Simulation summary

Crystal & Case & Method & Remark & Result \\
\hline
m-ZrO$_{2}$($\bar{1}$11), clean surface & etch step (*F)3(*O)2(*OH)ZrF → the surface without it + ZrF4(g) (ZrF4 leaving; once the site has reacted with 4 HF), 1.33 nm² surface cell & ωB97M-V//r2SCAN+rVV10 & not checked against measurements; other bonds change too & reaction energy to the separated products, at the best site found 3.84 eV \\
the gas-phase reaction Ru(PhEt)(chd) → Ru(chd) + PhEt & PhEt: ethylbenzene, chd: 1,3-cyclohexadiene & a collision-limit estimate on r2SCAN-D4//PBE0-D3(BJ) with Lindemann falloff & not checked against measurements & upper-limit log10 k (k in s⁻¹) at 300 °C with 100 Pa of N$_{2}$ as bath gas -8.2 \\